GGA-PBEsol run on NiPd3Ge4 [Pm], +2.4% biaxial strain in the (001) plane finished: lattice parameter along the a axis = 5.755 Å, lattice parameter b = 3.629 Å, cell parameter along the c axis = 5.930 Å, density = 8.963 g cm⁻³, mean distance to the closest neighbouring atom = 2.450 Å, shortest Pd–X distance (X in the first shell) = 2.430 Å
LDA run on CdSnO3 [#12], (001) plane strained biaxially by -1% finished: lattice parameter along the a axis = 13.78 Å, lattice parameter b = 3.227 Å, cell parameter along the c axis = 6.258 Å, density = 6.895 g cm⁻³, mean distance to the closest neighbouring atom = 2.033 Å, shortest O–X distance (X in the first shell) = 1.953 Å; vs measured: unstrained CdSnO3 (perovskite type, Pnma): density = 7.615 g/cm³ (X-ray cell volume)
GGA-PBEsol run on Li6CoMnN4 [I222], -1.5% biaxial strain in the (001) plane (remark: doubtful) finished: lattice parameter along the a axis = 4.561 Å, lattice parameter b = 4.680 Å, cell parameter along the c axis = 9.413 Å, density = 3.496 g cm⁻³, mean distance to the closest neighbouring atom = 1.947 Å, shortest Li–X distance (X in the first shell) = 1.993 Å
GGA-PBE run on PdIr3GeSi [#51], under an applied pressure of 9 GPa finished: lattice parameter along the a axis = 5.429 Å, lattice parameter b = 3.878 Å, cell parameter along the c axis = 8.010 Å, density = 15.44 g cm⁻³, mean distance to the closest neighbouring atom = 2.477 Å, shortest Ge–X distance (X in the first shell) = 2.449 Å
r²SCAN run on CsPbBr2Cl [P4/mmm] finished: lattice parameter along the a axis = 5.955 Å, cell parameter along the c axis = 5.659 Å, density = 4.430 g cm⁻³, mean distance to the closest neighbouring atom = 3.144 Å, shortest Cl–X distance (X in the first shell) = 2.829 Å, first-shell Cl bond distance (max.) = 2.829 Å
PBE+U run on Ho2Gd2B2C3 [#55] finished: lattice parameter along the a axis = 6.757 Å, lattice parameter b = 12.50 Å, cell parameter along the c axis = 3.647 Å
GGA-PBE run on PbHg6S7 [#160] finished: lattice parameter along the a axis = 4.265 Å, cell parameter along the c axis = 75.18 Å, density = 6.877 g cm⁻³, mean distance to the closest neighbouring atom = 2.611 Å
r²SCAN run on Hf3ZrO8 [#38] finished: lattice parameter along the a axis = 3.572 Å, lattice parameter b = 7.141 Å, cell parameter along the c axis = 10.37 Å, density = 9.472 g cm⁻³, mean distance to the closest neighbouring atom = 2.056 Å, shortest Zr–X distance (X in the first shell) = 2.069 Å
PBE+D3(BJ) run on SnZnO2 [Pm], at 4 GPa finished: lattice parameter along the a axis = 4.670 Å, lattice parameter b = 3.281 Å, cell parameter along the c axis = 10.95 Å, density = 6.440 g cm⁻³, mean distance to the closest neighbouring atom = 2.060 Å, shortest Zn–X distance (X in the first shell) = 1.998 Å
PBE+D3(BJ) run on PbSiSb2 [#160] finished: lattice parameter along the a axis = 4.142 Å, cell parameter along the c axis = 27.94 Å, density = 5.746 g cm⁻³, mean distance to the closest neighbouring atom = 2.681 Å
GGA-PBE run on CdZn5O6 [#25], (001) plane strained biaxially by +2.4% finished: lattice parameter along the a axis = 3.400 Å, lattice parameter b = 10.29 Å, cell parameter along the c axis = 4.518 Å, density = 5.623 g cm⁻³, mean distance to the closest neighbouring atom = 2.028 Å, shortest Zn–X distance (X in the first shell) = 1.998 Å
GGA-PBE run on In5AlP6 [#115], +1.2% uniaxial strain parallel to [001] finished: lattice parameter along the a axis = 4.139 Å, cell parameter along the c axis = 17.86 Å, density = 4.271 g cm⁻³, mean distance to the closest neighbouring atom = 2.537 Å, shortest In–X distance (X in the first shell) = 2.572 Å, first-shell In bond distance (max.) = 2.582 Å
GGA-PBEsol run on Ga3PAs2 [#119] finished: lattice parameter along the a axis = 3.954 Å, cell parameter along the c axis = 16.73 Å, density = 4.951 g cm⁻³, mean distance to the closest neighbouring atom = 2.410 Å
GGA-PBEsol run on Cu2GaAlO4 [#164], (0001) plane strained biaxially by -1% finished: lattice parameter along the a axis = 2.882 Å, cell parameter along the c axis = 11.41 Å, density = 5.820 g cm⁻³, mean distance to the closest neighbouring atom = 1.874 Å, shortest Al–X distance (X in the first shell) = 1.919 Å, first-shell Al bond distance (max.) = 1.919 Å
GGA-PBEsol run on TaNb3N4 [#187] finished: lattice parameter along the a axis = 5.863 Å, cell parameter along the c axis = 2.859 Å, density = 10.06 g cm⁻³, mean distance to the closest neighbouring atom = 2.206 Å, shortest N–X distance (X in the first shell) = 2.201 Å, first-shell N bond distance (max.) = 2.224 Å
GGA-PBEsol run on ZnMnTe2 [#47], (010) plane strained biaxially by +2.25% finished: lattice parameter along the a axis = 4.055 Å, lattice parameter b = 3.914 Å, cell parameter along the c axis = 5.801 Å, density = 6.774 g cm⁻³, mean distance to the closest neighbouring atom = 2.818 Å, shortest Zn–X distance (X in the first shell) = 2.818 Å